Simulation summary

DFT (PBEsol) run on B2 zirconium cobalt, (110) surface, 11.1 Å film (remark: not the ground state) finished: specific surface energy = 1.7 J/m2
DFT (PBEsol) run on trigonal Fe2Co3Ge in No. 164, (10-10) surface, 10.3 Å film finished: specific surface energy = 2.4 J/m2
SevenNet-l3i5 (machine-learned potential) run on AuBi in Fm-3m, (110) surface, 18.6 Å film finished: specific surface energy = 0.5 J/m2
HSE06 hybrid DFT run on Fr2MoOCl5 in I4mm, (100) surface, 14.5 Å film finished: specific surface energy = 0.1 J/m2
DFT (PBEsol) run on RhAsS in P213, (110) surface, 8.1 Å film finished: specific surface energy = 1.7 J/m2
DFT (PBEsol) run on orthorhombic Tl2PdClBr3 in No. 38, (010) surface, 10.1 Å film finished: specific surface energy = 0.2 J/m2
mBEEF run on cubic Y2RhPd in No. 225, (110) surface, 7.3 Å film (remark: doubtful: it includes the strain energy of another functional's geometry) finished: specific surface energy = 1.2 J/m2
PET-OMat-S (machine-learned potential) run on tetragonal Ti4CoZn3 in No. 123, (110) surface, 8.5 Å film finished: specific surface energy = 1.7 J/m2
PET-OMAD-S (machine-learned potential) run on monoclinic AgGa2Al3 in No. 12, (010) surface, 4.3 Å film finished: specific surface energy = 0.9 J/m2
HSE06 hybrid DFT run on tetragonal Mn2ZrGe2 in No. 139, (100) surface, 3.8 Å film (remark: doubtful: it includes the strain energy of another functional's geometry) finished: specific surface energy = 1.2 J/m2
DFT (PBEsol) run on rhombohedral Y4C2Te in No. 166, (11-20) surface, 5.5 Å film finished: specific surface energy = 1.3 J/m2
PET-MAD-S 1.6 (machine-learned potential) run on tetragonal FrAuI2Cl in No. 139, (100) surface, 8.1 Å film finished: specific surface energy = 0.2 J/m2
HSE06 hybrid DFT run on monoclinic ordered CdSe0.5Te0.5 in No. 8, (010) surface, 8.9 Å film finished: specific surface energy = 0.2 J/m2
HSE06 hybrid DFT run on hexagonal barium nickelate in No. 186, (11-20) surface, 8.4 Å film (remark: doubtful: it includes the strain energy of another functional's geometry) finished: specific surface energy = 0.9 J/m2
EAM (force field) run on Co5PdNi6 in Cmmm, (010) surface, 10.4 Å film finished: specific surface energy = 2.0 J/m2
MS-PBEl run on cubic MgLaCuZn in No. 216, (110) surface, 4.9 Å film (remark: doubtful: it includes the strain energy of another functional's geometry) finished: specific surface energy = 0.9 J/m2